Computed values

* ordered Sc0.5In0.5N in C2/m, ε_[001] = +2.4%, uniaxial: GGA-PBE first-shell Sc bond distance (max.) 2.355 angstrom, mean strain normal to the load axis -0.548 %
* orthorhombic gadolinium scandium oxide, (001)-plane biaxial strain: -0.5%: GGA-PBE first-shell Sc bond distance (max.) 2.132 angstrom, strain along the (001) plane normal 0.396 %
* Ti3ScC4 in Cmmm, (010)-plane biaxial strain: +3%: GGA-PBEsol first-shell Sc bond distance (max.) 2.304 angstrom, strain along the (010) plane normal -1.309 %
* Ga4ScYN6 in Cm, (100)-plane biaxial strain: +0.8%: r²SCAN first-shell Sc bond distance (max.) 2.132 angstrom, strain along the (100) plane normal -0.815 %
* Al5ScN6 in C2/m, ε_[010] = -2%, uniaxial: GGA-PBEsol first-shell Sc bond distance (max.) 2.162 angstrom, mean strain normal to the load axis 0.355 %
* Sc2La3N5 in C2/m, under 1.5 GPa: GGA-PBEsol first-shell Sc bond distance (max.) 2.615 angstrom, relative change in volume ΔV/V0 -1.084 %
* ordered Sc0.5Al0.5N in Cm, ε_[001] = +3%, uniaxial: r²SCAN first-shell Sc bond distance (max.) 2.161 angstrom, mean strain normal to the load axis -0.907 %
* AlIn2ScO6 in Cm, (010)-plane biaxial strain: -2%: LDA first-shell Sc bond distance (max.) 2.166 angstrom, strain along the (010) plane normal 1.521 %